First-principles data

Formula	Symmetry	Theory	Result
ZnBe2Te3	Cc, #9	full matrix elements in PBEsol, on HSE06's bands	hole mobility from full matrix elements 260 cm²/(V s)
Tl2MoF6	P-3m1, #164	r2SCAN+U	density 6.84 g/cm³; energy above competing phases 5 meV/atom